Computed values

Compound & Space group & Method & Imaginary part of the dielectric constant due to interband transitions at 0.5 eV & Imaginary part of the dielectric constant due to interband transitions at 0.75 eV & Imaginary part of the dielectric constant due to interband transitions at 1 eV & Imaginary part of the dielectric constant due to interband transitions at 1.25 eV & Imaginary part of the dielectric constant due to interband transitions at 1.5 eV & Imaginary part of the dielectric constant due to interband transitions at 2 eV \\
\hline
UPuNiPt & F$\bar{4}$3m, no. 216 & DFT (r2SCAN) & 64 & 61 & 45 & 50 & 42 & 33 \\